Simulation summary

Compound & Symmetry & Functional & Result \\
\hline
TiNbTe₄ & No. 10 & r2SCAN+rVV10 & mean interband ε″ (800–2500 nm) 18 \\
Mg2GaSi & P21/m & r2SCAN & average Bader volume of Mg 6.8 Å^3; average Bader volume of Ga 30.0 Å^3; average Bader volume of Si 33.1 Å^3 \\
TaAu₄Zn₅ & No. 123 & r2SCAN & width of the hyperbolic frequency range 0.00 eV; mean interband ε″ (800–2500 nm) 42 \\
ZrTa₅Mo₆ & No. 71 & r2SCAN & unscreened Drude plasma energy 7.09 eV; minimum unscreened ħω_p over polarizations 6.50 eV; lowest plasmon energy 11.11 eV; localized surface plasmon resonance quality factor −ε1/ε2 at 633 nm 0.17; opaque-surface solar absorptance α_sol 33 %; visible light transmission (VLT) through a 10 nm film 27 % \\
Sc₂NiPd₅ & No. 55 & r2SCAN & N_3d(EF) of Sc in states/(eV·Sc atom) 0.35; N_3d(EF) of Ni in states/(eV·Ni atom) 1.38; N_4d(EF) of Pd in states/(eV·Pd atom) 0.21 \\
NiPd₂Pt & No. 123 & r2SCAN & unscreened Drude plasma energy 6.42 eV; minimum unscreened ħω_p over polarizations 5.58 eV; localized surface plasmon resonance quality factor −ε1/ε2 at 633 nm 0.98; opaque-surface solar absorptance α_sol 24 %; visible light transmission (VLT) through a 10 nm film 23 %; width of the hyperbolic frequency range 0.00 eV \\
TlMn2InBr8 & C2/m & r2SCAN+U+rVV10 shifted to the HSE06 gap & n(0) 1.97; electronic dielectric constant 3.89; real refractive index (589 nm) 2.05; birefringence in the long-wavelength limit 0.081; birefringence Δn at 589 nm 0.095; Abbe's number 16 \\
AgVO₃·H₂O & No. 62 & r2SCAN + spin-orbit coupling & r²SCAN bandgap including SOC 2.06 eV \\
YScPd₂ & No. 123 & r2SCAN & principal component of the electric field gradient at the palladium site -0.89 ×10²¹ V/m²; EFG asymmetry parameter η at the Pd site 0.00; Pd quadrupolar coupling constant CQ (absolute value) 14.2 MHz; Pd NQR frequency ν_NQR (highest line) 4.25 MHz \\
YAu₇Zn₅ & No. 44 & r2SCAN & imaginary part of the dielectric constant due to interband transitions at 3 eV 7.3; imaginary part of the dielectric constant due to interband transitions at 5 eV 5.2 \\
KBrCl & No. 12 & r2SCAN+rVV10 & second-order elastic constant C44 14.6 GPa; second-order elastic constant C55 3.6 GPa; second-order elastic constant C66 2.2 GPa; second-order elastic constant C15 -4.0 GPa; second-order elastic constant C25 2.0 GPa; second-order elastic constant C35 2.1 GPa \\
TlPb₂LaS₄ & No. 10 & r2SCAN+rVV10 shifted to the HSE06 gap & refractive index at 589 nm for light polarized almost perpendicular to the bc plane 3.49; b-axis refractive index at 589 nm 3.52; index of refraction at 589 nm for light polarized 7° from the c-axis 3.60 \\
SrLa3Ni2O8 & Amm2 & r2SCAN+U & effective hole mass parallel to b 0.28 m0; m*h,a 2.0 m0; mh* along c 4.2 m0 \\
Sr3Te2S & P-3m1 & r2SCAN+rVV10 & average Bader charge of Sr 1.49 e; average Bader charge of Te -1.47 e; average Bader charge of S -1.55 e \\
Cs₂Bi₂US₆ & No. 12 & r2SCAN+rVV10 & modulus of rigidity (G) 17.4 GPa; elastic modulus (E) 44.8 GPa; Poisson's ratio 0.29; density 5.23 g/cm3; bulk modulus under hydrostatic loading 34.3 GPa; universal anisotropic index 1.0 \\
BiGaSbO6 & P-31c & r2SCAN & heat of formation -1.52 eV atom⁻¹ \\